Compound & Space group & System & Method & ΔE vs. the undeformed cell [meV per atom] & Uniaxial normal stress (compression negative) [GPa] \\
\hline
Ga5AlN6 & R3, no. 146 & +1.6% [0001] uniaxial strain & MACE-MPA-0 (machine-learned potential) & 3.089 & 5.377 \\